We ran BEEF-vdW on K2TeBr4 in I4/mmm, #139 and found that its V/N is 39.0 Å³ per atom.
We ran LDA on Li4AgCl5 in R-3m, #166 and found that its V/N is 16.2 Å³ per atom.
When BaBi2Al2O7 in R32, #155 ((0001)-plane biaxial strain: +1.5%) is calculated with AM05, the V/N is 18.5 Å³ per atom.
When Fe2BiNbO6 in R3, #146 is calculated with r2SCAN (remark: doubtful), the electron effective mass is 3.10 m0.
We ran r2SCAN on tetragonal CaWO4 (uniaxial strain ∥ [001]: -3%) and found that its wavenumber of the lowest-lying optical phonon at the Brillouin zone centre (negative if imaginary) is 91.26 cm-1.
When NiPtCl6 in R-3 is calculated with PBEsol (remark: without LO-TO splitting), the ω_max(Γ) is 330 cm-1.
When Cs2Pb2I3Cl2Br in Amm2 is calculated with r2SCAN, the mean electronic dielectric constant ε∞ is 4.392.
When Nb7Mo in I4/mmm is calculated with HSEsol, the electronic DOS in a window of about ±0.2 eV centered on the Fermi energy is 1.019 states/eV per atom.
We ran r2SCAN on CaPbTi2O6 in Amm2 and found that its calculated bandgap energy is 2.69 eV.
When MnCuN in P4/nmm, #129 (12 GPa) is calculated with r2SCAN, the electronic DOS in a window of about ±0.2 eV centered on the Fermi energy is 0.364 states/eV per atom, the spin polarization P close to the Fermi level is 7.98 % and the largest local magnetic moment (spin contribution) is 3.081 μB.
We ran CAM-B3LYP on MgAg2SnSe4 in I-42m, #121 and found that its calculated Eg (direct) is 3.585 eV.
We ran HSE06 on K2MnCl4Br2 in I4/mmm, #139 ((001)-plane biaxial strain: -1.2%) and found that its largest local magnetic moment (spin contribution) is 3.314 μB, its total energy per atom referenced to zero strain is 0.535 meV atom⁻¹ and its average in-plane normal stress (+ tensile, − compressive) is -0.280 GPa.
We ran WC on VRe in Pm-3m, #221 and found that its electronic DOS in a window of about ±0.2 eV centered on the Fermi energy is 0.490 states/eV per atom and its mean magnitude of the group velocity on the Fermi surface is 5.108 10⁵ m/s.
When CaMgHf2O6 in Imm2, #44 is calculated with r2SCAN, the directional harmonic mean hole mass ⟨1/mh*⟩⁻¹ is 1.068 m0.
We ran OFR2 on V2CO in R3m, #160 and found that its formation enthalpy is -1.26 eV/atom.
When PtRh2 in P-3m1, #164 is calculated with HISS+SOC, the V/N is 14.0 Å³ per atom.
When CaLiAs in I4/mmm, #139 is calculated with r2SCAN, the wavenumber of the lowest-lying optical phonon at the Brillouin zone centre (negative if imaginary) is 84.25 cm-1.
When Na2MgHfTe4 in P2/m, #10 is calculated with HSE06, the calculated Eg (direct) is 0.930 eV.
When V2W in C2/m, #12 is calculated with LDA, the electronic DOS in a window of about ±0.2 eV centered on the Fermi energy is 1.130 states/eV per atom.
We ran r2SCAN+SOC on TaTi3C2 in Pm, #6 and found that its V/N is 13.3 Å³ per atom.
When ZrTi2Ga4 in I4/mmm, #139 is calculated with r2SCAN, the electronic DOS in a window of about ±0.2 eV centered on the Fermi energy is 0.619 states/eV per atom.
We ran PBEsol on Cs2SiCl4Br2 in I4/mmm, #139 and found that its V/N is 30.5 Å³ per atom.
We ran r2SCAN on TiMo3S4Te4 in P3m1 (+1% uniaxial strain along [11-20], other dimensions held) and found that its electronic DOS in a window of about ±0.4 eV centered on the Fermi energy is 0.319 states/eV per atom.
When ScYN2 in P4mm, #99 is calculated with HSE06, the formation enthalpy is -1.89 eV/atom.
We ran PBEsol on Pd2AuIn4 in C2/m and found that its electronic DOS in a window of about ±0.2 eV centered on the Fermi energy is 0.401 states/eV per atom.
When B2 CoAl in Pm-3m, #221 (+3% (111) biaxial strain, out-of-plane dimension fixed) is calculated with r2SCAN, the wavenumber of the lowest-lying optical phonon at the Brillouin zone centre (negative if imaginary) is 299.0 cm-1.
We ran PET-MAD-S 1.6 (machine-learned potential) on TlCdInCl6 in P312 (on the lattice of TlHgInCl6) (remark: without LO-TO splitting) and found that its ω_max(Γ) is 269 cm-1.
When Co2PtNiAlSi in I212121 (-1.5% biaxial strain in the (100) plane, other dimensions held) is calculated with PET-OMAD-S (machine-learned potential), the wavenumber of the lowest-lying optical phonon at the Brillouin zone centre (negative if imaginary) is 89.38 cm-1.
We ran HSE06 on Mg3Zn4O7 in R3m, #160 ((0001)-plane biaxial strain: +1%) and found that its calculated bandgap energy is 2.97 eV.
We ran r2SCAN on zinc-blende InP (uniaxial strain ∥ [110]: +1.6%) and found that its wavenumber of the lowest-lying optical phonon at the Brillouin zone centre (negative if imaginary) is 291.6 cm-1, its average lattice thermal conductivity at room temperature is 71.31 W m-1 K-1 and its average κL at room temperature (isotopically pure) is 72.00 W m-1 K-1. Experiment gives unstrained InP (zincblende, F-43m) a thermal conductivity of 0.7 W/(cm K) (300 K).
We ran HSE06 on LiCuSi4P6 in Cm, #8 and found that its electron effective mass is 0.33 m0.
We ran MS-B86bl on RbMgCuSe2 in Cmme, #67 and found that its formation enthalpy is -0.93 eV/atom.